Task: estimate the r2SCAN result for an AlZrSbO6(111) slab [P4_2nm, no. 102] (AlO2-terminated, with O and Zr beneath, from the bulk band edges).
Answer: E_vac − E_CBM 4.26 eV

Task: estimate the r2SCAN with HSE06 band edges result for Si_Al in RuAl2 [Fddd, no. 70] (in the growth regime where the defect forms most readily).
Answer: energy of formation for net charge +1 with the electron chemical potential at the VBM -0.07 eV and energy of formation for net charge 0 with the electron chemical potential at the VBM 0.51 eV

Q: What does PBE0 give for H_i-Zn_Ga in β-gallium oxide [C2/m, no. 12]?
A: The pair binding energy for Zn_Ga[0] + H_i[+1] → (Zn_Ga–H_i)[+1] (energy cost of separating the pair) is 0.42 eV and the pair binding energy for Zn_Ga[-1] + H_i[+1] → (Zn_Ga–H_i)[0] (energy cost of separating the pair) is 0.74 eV.

Q: What does r2SCAN+rVV10 with HSE06 band edges give for Li_i in AuPS4 [P-1, no. 2] (in the growth regime where the defect forms most readily) (remark: further charges may be stable)?
A: The energy of formation for net charge +1 with the electron chemical potential at the VBM is -0.27 eV and the energy of formation for net charge -3 with the electron chemical potential at the VBM is 7.06 eV.

Q: What does r2SCAN give for Si_Ga-As_Ga in GaAs (gallium arsenide)?
A: The (+2/+3) level relative to the valence band maximum is -0.11 eV and the (+1/+2) level relative to the valence band maximum is 0.28 eV.

Q: What does r2SCAN give for an Y2CrS4(010) slab [Pca2_1, no. 29] (terminated by S (out of YCrS3), with YCrS2 (out of YCrS3) and Y beneath, from the bulk band edges)?
A: The E_vac − E_CBM is 4.44 eV.

Q: What does r2SCAN give for a RuZn3(001) slab [I4/mmm, no. 139] (terminated by half a layer of Zn, with Zn beneath)?
A: The WF is 3.94 eV.

Task: estimate the r2SCAN with HSE06 band edges result for Nd_Sr in double perovskite strontium magnesium tungstate [I4/m, no. 87] (remark: further charges may be stable).
Answer: ZPL (h⁺ capture at q = 0) 3.70 eV, lattice relaxation energy for hole capture by the 0 charge state 0.93 eV, average phonon energy for hole capture in charge state 0 78 meV, lower bound on the Huang–Rhys factor S for hole capture in charge state 0 11.8, classical barrier ΔEb for non-radiative hole capture in the 0 charge state 2.08 eV and luminescence peak if a centre of charge 0 captures a hole radiatively 2.77 eV

Q: What does r2SCAN+rVV10 give for NiTe2Se2 [C2/m, no. 12]?
A: The layer thickness d (between outermost atomic centres) is 3.53 Å, the interlayer spacing in the crystal is 6.43 Å and the shortest interlayer contact is 3.80 Å.

Q: What does r2SCAN give for the (010) surface of Hf3AlN [Cmcm] (ending in half a plane of Al over 2 Hf)?
A: The shift of the outer Al atoms toward the vacuum, relative to the slab midplane is -0.08 Å.

Task: estimate the HSE06 result for a LaMoO4(110) slab [Cmcm, no. 63] (terminated by 2 O, with Mo beneath, from the bulk band edges).
Answer: ionization potential (IP) 5.32 eV

Task: estimate the r2SCAN+rVV10 result for the (0001) face of ZrMo2O8 (zirconium molybdate) [P-3m1, no. 164] (O-terminated, with Mo beneath).
Answer: cleavage energy per unit area 31.1 meV Å⁻² and isotropic surface stress f (tensile positive) 0.2 N/m

Q: What does HSE06 give for Ge_C-B_C in diamond (carbon)?
A: The pair binding energy for B_C[-1] + Ge_C[0] + 2 h⁺ → (B_C–Ge_C)[+1] (energy cost of separating the pair) is 1.16 eV, the pair binding energy for B_C[-1] + Ge_C[0] + h⁺ → (B_C–Ge_C)[0] (energy cost of separating the pair) is 0.66 eV and the pair binding energy for B_C[-1] + Ge_C[0] → (B_C–Ge_C)[-1] (energy cost of separating the pair) is -0.92 eV.

Q: What does r2SCAN give for a CoNi8(110) slab [I4/mmm, no. 139] (terminated by 3 Ni, with CoNi2 beneath)?
A: The isotropic surface stress f (tensile positive) is 1.9 N/m.

Q: What does r2SCAN give for the (001) surface of marcasite-type RuSb2 [Pnnm] (ending in half a plane of RuSb2 over RuSb2)?
A: The isotropic surface stress f (tensile positive) is 0.6 N/m.

Task: estimate the r2SCAN with HSE06 band edges result for K_Ba in Ba3Y2O6 [I4/mmm, no. 139] (Wyckoff position 4e at (0, 0, 0.18)).
Answer: unpaired electron number in the q = +1 state 0.00, unpaired electron number in the q = 0 state 1 and unpaired electron number in the q = -1 state 0.00

Q: What does r2SCAN+rVV10 give for Ca4AgN [Cmcm, no. 63]?
A: The layer thickness d (between outermost atomic centres) is 6.67 Å, the interlayer spacing in the crystal is 9.50 Å and the shortest interlayer contact is 3.71 Å.

Task: estimate the r2SCAN+U result for a random alloy of LuV0.25Cr0.75O3 [Pnma].
Answer: mean first-shell distance R for V–O pairs 2.01 Å and mean first-shell distance R for Cr–O pairs 1.99 Å

Task: estimate the r2SCAN with HSE06 band edges result for Zr on Nd's site in NdEr3S6 [P21/m] (remark: further charges may be stable).
Answer: PL FWHM (300 K, hole capture, initial charge 0) 0.31 eV

Task: estimate the r2SCAN result for a γ-copper pyrovanadate(010) slab (O-terminated, with O and Cu2O beneath).
Answer: specific surface energy 0.56 J m⁻²

Q: What does HSE06 give for Ga_Te in Ga2Te3 (gallium(III) telluride) [Cc, no. 9] (site 4a: 0.13 0.42 0.36) (remark: further charges may be stable)?
A: The (-1/+1) level relative to the valence band maximum is 0.68 eV and the (-1/+1) level's depth below the conduction band minimum is 0.67 eV.

Q: What does HSE06 give for V_B in BaBi2B4O10 [P2_1/c, no. 14] (Wyckoff position 4e at (0.2, 0.13, 0.66)) (remark: further charges may be stable)?
A: The (+1/+3) level relative to the valence band maximum is 0.47 eV, the (+1/+3) level's depth below the conduction band minimum is 4.23 eV, the (-1/+1) level relative to the valence band maximum is 1.15 eV, the (-1/+1) level's depth below the conduction band minimum is 3.55 eV, the (-3/-1) level relative to the valence band maximum is 2.25 eV and the (-3/-1) level's depth below the conduction band minimum is 2.45 eV.

Q: What does r2SCAN with HSE06 band edges give for C on N's site in BN [F-43m] (in the growth that favours it most) (remark: further charges may be stable)?
A: The energy of formation for net charge +2 with the electron chemical potential at the VBM is 3.21 eV, the energy of formation for net charge +1 with the electron chemical potential at the VBM is 2.52 eV, the energy of formation for net charge 0 with the electron chemical potential at the VBM is 2.31 eV and the energy of formation for net charge -1 with the electron chemical potential at the VBM is 3.63 eV.

Q: What does r2SCAN give for a random solid solution of Fe2Mn0.5V0.5Al [I4mm, no. 107]?
A: The ΔEf is -0.15 eV atom⁻¹.